First-principles data

compound & symmetry & case & functional & remark & result \\
\hline
RuO2 & Pa-3 & Rh substituting for Ru, 1 in 8 & BLYP & doubtful: it includes the strain energy of another functional's geometry & substitution energy 0.53 eV \\
intermetallic Co$_2$PdNi$_2$ & R-3m & (10-11) facet, 4.4 Å thick film & PBEsol & - & vacuum work function 4.79 eV \\
Cd$_2$Zn$_4$S$_5$Se & Pm & In dopant on a Cd site (next to 4 S), 1 in every 4 substituted & HSE06 & - & computed largest spacing between adjacent energy levels near the Fermi level 1.926 eV; computed HOMO-LUMO energy gap ΔE$_{HL}$ 0.000 eV \\
lanthanum scandium indium oxide La$_2$ScInO$_6$ & P2$_1$/c & Pb dopant on an In site, 1 in every 4 substituted & r2SCAN+rVV10 & - & total magnetization of the cell 1 Bohr magnetons; largest on-site spin moment 0.157 Bohr magnetons \\
KAgO2 & Pmmm & neutral Ag vacancy, 32-atom cell, from the pure elements & r²SCAN & - & formation enthalpy 4.10 eV \\
intermetallic Mg$_2$AuAg & P4/mmm & neutral interstitial N, 32-atom cell, μ$_i$ = μ$_i$(pure element) & MS-PBEl & doubtful: it includes the strain energy of another functional's geometry & formation enthalpy 1.25 eV \\
In$_2$GaTe$_2$Se & I4mm & - & LDA & doubtful: it includes the strain energy of another functional's geometry & ΔH$_f$ -0.31 eV atom⁻¹ \\
Ag$_2$CuPO$_4$ & P1 & neutral Ag vacancy (5-fold site), periodic cell with 32 atoms & PBEsol & - & total magnetization of the cell 0.986 Bohr magnetons; largest on-site spin moment 0.235 Bohr magnetons \\
zirconium copper germanide ZrCuGe & P4/nmm & - & PBEsol & - & ΔH$_f$ -0.66 eV atom⁻¹ \\
intermetallic FeCoNi$_4$ & Pmm2 & neutral Co vacancy, 36-atom cell, μ$_i$ = μ$_i$(pure element) & PBEsol & - & formation enthalpy 1.76 eV \\
tin platinum selenide SnPt$_2$Se$_6$ & P-31m & two-dimensional (2D) nanosheet, N = 2 layers & r²SCAN & - & conduction band minimum below the vacuum level 4.44 eV \\
yttrium chromium oxide YCr$_2$O$_6$ & P-31m & - & vdW-DF & - & near-Fermi-level density of states (DOS, window half-width ≈ 0.4 eV) 0.442 states/eV per atom; spin polarization near E$_F$ 99.98 %; largest on-site spin moment 1.545 Bohr magnetons \\
CsMnAs & P4/nmm & neutral Cs vacancy, 24-atom cell, from the pure elements & LDA & doubtful: it includes the strain energy of another functional's geometry & formation enthalpy 1.31 eV \\
Ti2NbC & - & (100) film, about 10 Å thick (on the ordered crystal's own axes) & PBEsol & - & vacuum work function 4.10 eV \\
SrMoF6 & Fm-3m & (110) surface, 9.2 Å film & PBEsol & - & net spin moment 0.25 μB/atom \\
Zr4P3S & R-3m & neutral S vacancy, 32-atom cell & HSE06 & - & near-Fermi-level density of states (DOS, window half-width ≈ 0.4 eV) 0.395 states/eV per atom \\
copper indium antimonide CuIn$_6$Sb$_2$ & P-62m & (10-10) facet, 20.4 Å thick film & PBEsol & doubtful & near-Fermi-level density of states (DOS, window half-width ≈ 0.2 eV) 0.438 states/eV per atom \\
γ-TiAl & - & Zr dopant on a Ti site, 1 in every 16 substituted & SOGGA & - & substitution energy 0.04 eV \\
rubidium titanium selenide RbTiSe$_2$ & - & (001) slab, thickness ≈ 8 Å, indices referred to the ordered cell, S substituted for the outermost Se & HSE06 & - & net spin moment 0.25 μB/atom \\
LaYRuPd & F-43m & Ag substituting for Ru, 1 in 8 & r2SCAN+rVV10 & - & near-Fermi-level density of states (DOS, window half-width ≈ 0.4 eV) 0.492 states/eV per atom \\
intermetallic BaAu$_3$Bi$_3$ & P6$_3$/m & (0001) facet, 9.6 Å thick film & HSE06 & - & near-Fermi-level density of states (DOS, window half-width ≈ 0.2 eV) 0.293 states/eV per atom \\
magnesium rhodium silicide MgRhSi$_2$ & Cmcm & (010) facet, 17.9 Å thick film & HSE06 & - & computed bandgap energy 0.00 eV \\
BaPtIn5 & P4/mmm & neutral Pt vacancy, 28-atom cell & HISS & - & near-Fermi-level density of states (DOS, window half-width ≈ 0.4 eV) 0.336 states/eV per atom \\
cobalt germanide Co$_2$Ge & P4/nmm & Al dopant on a Ge site, 1 in every 8 substituted & HISS & doubtful: the cell isn't fully relaxed & near-Fermi-level density of states (DOS, window half-width ≈ 0.4 eV) 0.252 states/eV per atom; spin polarization near E$_F$ 4.63 %; total magnetization of the cell 30.79 Bohr magnetons; largest on-site spin moment 2.385 Bohr magnetons \\